RbLi2P in R-3m, rhombohedral by DFT (r2SCAN) => mean atomic volume 23.6 Å3/atom
arsenopyrite-type RuSbS by hybrid DFT (HSE06) => calculated direct band gap 1.723 eV
Zr3S3Se2Te in Cm, +0.75% biaxial strain in the (001) plane by r²SCAN+D3(BJ) => longest Se bond length in the first coordination shell 2.726 angstrom, out-of-plane strain ε⊥ for the (001) orientation -0.371 %
ordered PbS0.25Se0.5Te0.25 in P4/mmm, tetragonal by DFT (r2SCAN) => mean atomic volume 30.2 Å3/atom